{"formula": "amorphous InGaZnO4 (cooled at 3 K/ps)", "case": "Zn atom (bonded to 4 O at 1.91 to 2.01 Å) (the higher in coupling of 2 such), defect-free, quenched sample 8", "xc": "HSE06 on r2SCAN geometries", "remark": "such values missed their lab check; a learned potential made the glass", "⁶⁷Zn quadrupolar coupling constant C_Q [MHz]": 17.1}
{"formula": "Hf–O bond cleavage in Hf(OH)3-OHf(OH)3 (a cluster model of HfO2) by OH⁻ in aqueous solution", "case": "no further explicit waters, etchant at 1 mol/L, hydrolysis", "xc": "LC-ωPBE-D3(BJ)/SMD//B3LYP-D4", "remark": "this method missed its lab check; the change with temperature is unreliable; the metal has fewer neighbors than in many solids, so may react far more easily than its film; the metal may hold too few waters; with so few waters the separated reactants lie too high, so the etchant seems too reactive; ωB97M-V's barriers on metals are below measured ones; forms with a further bridge, which can be much lower, were left out", "log10(k_Eyring/s⁻¹) per bond at 80 °C with 1 mol/L etchant": -2.3}